First-principles data

Zr2MoN3 [P-3m1], uniaxial ε_[0001] = -2.4%, ε⊥ = 0 by LDA => density of states within about 0.2 eV of the Fermi energy 0.498 states/eV per atom
SiC [P-6m2] by GFN1-xTB (tight binding) => density of states within about 0.2 eV of the Fermi energy 0.404 states/eV per atom, avg. Fermi velocity vF 5.701 10⁵ m/s, total energy with respect to the R3m structure 1357 meV per atom
Cu2Cl3 [R-3c] by GGA-PBEsol => density of states within about 0.2 eV of the Fermi energy 1.156 states/eV per atom
GdTiGe [I4/mmm], -3% biaxial strain in the (001) plane, other dimensions held by r²SCAN => density of states within about 0.2 eV of the Fermi energy 0.354 states/eV per atom, spin polarization around the Fermi energy 23.46 %, maximum atom-resolved spin moment 7.049 Bohr magnetons
AgCd [Pm-3m] by GGA-PBE => density of states within about 0.2 eV of the Fermi energy 0.261 states/eV per atom, avg. Fermi velocity vF 14.45 10⁵ m/s, direction-averaged Drude plasma frequency 8.985 eV, directionally averaged resistivity–mean free path product 9.282 10⁻¹⁶ Ω m²
AgCuNiSn [Pmm2], +3% uniaxial strain along [001], other dimensions held by GGA-PBE => density of states within about 0.2 eV of the Fermi energy 0.439 states/eV per atom, E(ε) − E(0) 5.013 meV per atom, stress along the uniaxial loading direction (positive for tension) 3.424 GPa
CdTiH3F3 [Pmmm] by revPBE => density of states within about 0.2 eV of the Fermi energy 0.120 states/eV per atom, spin polarization around the Fermi energy 72.16 %, maximum atom-resolved spin moment 0.377 Bohr magnetons
NbZn3 [Pm-3m], in the unit cell of VZn3 by r²SCAN => density of states within about 0.2 eV of the Fermi energy 0.294 states/eV per atom, avg. Fermi velocity vF 6.192 10⁵ m/s